According to WC, LiAg2TaSe4 (C2) (remark: doubtful: it includes the strain energy of another functional's geometry) has an energy relative to the P-42m order of 163.2 meV/atom.